Calculated properties

Crystal; Symmetry; Case; Theory; Remark; Result
orthorhombic Mo-W-Ru-Ni compound MoWRu4Ni4; Amm2; -; LDA; -; N(E) within ~0.4 eV of E_F 1.244 states/eV per atom
cubic Y-Ru-Ni compound Y2RuNi(110); Fm-3m; 4.7 Å film; HSE06; -; work function φ 3.02 eV
rhombohedral Mg2YCu2Ge2 (magnesium yttrium copper germanide); R-3m; (11-20)-oriented surface, 4.2 Å film; LDA; -; work function φ 4.09 eV
trigonal Y-Ni-Cu-Al compound Y3NiCu2Al3; P31m; neutral native copper interstitial, 27-atom cell, from the pure elements; r²SCAN; -; formation enthalpy 1.46 eV
post-perovskite SnCaO3; -; -; r2SCAN+D3(BJ)-ATM; -; effective mass of electrons 0.35 m_0
trigonal TiWP2 (titanium tungsten phosphide); P-3m1; molybdenum incorporated on the tungsten sublattice, 1 in 9; GAM; doubtful: it relaxed to a cell whose proportions differ from the given one's by over 8%; N(E) within ~0.4 eV of E_F 0.346 states/eV per atom
Cs2PtH4; P42/mnm; neutral H vacancy (site 2 of 2), 28-atom cell; r²SCAN; -; "mean outward relaxation of the nearest neighbours around the defect 0.036 Å; largest host-atom relaxation distance 0.036 Å"
tetragonal Sc-Pt-In compound ScPt2In(110); P4/mmm; 12.1 Å film; SCAN+rVV10; -; calculated bandgap energy 0.00 eV
tetragonal Zr-Nb-Al compound ZrNb2Al; P4/mmm; tin incorporated on the aluminum sublattice, 1 in 8; r²SCAN; -; substitution energy E_sub -0.11 eV
monoclinic Cd2Pb5Se2Te5; Cm; antimony incorporated on the tellurium sublattice (site 2 of 5), 1 in 15; WC; -; calculated E_LUMO − E_HOMO 0.000 eV
hexagonal Zr3Ta2Ge3 (zirconium tantalum germanide); P63/mcm; neutral vacant zirconium site, 32-atom cell; r²SCAN; -; "mean outward relaxation of the nearest neighbours around the defect -0.031 Å; largest host-atom relaxation distance 0.142 Å"
tetragonal ordered W0.625Mo0.375; P4/mmm; neutral vacant molybdenum site (site 2 of 2), 32-atom cell, Mo-rich; PET-OMat-S (machine-learned potential); -; formation enthalpy 3.49 eV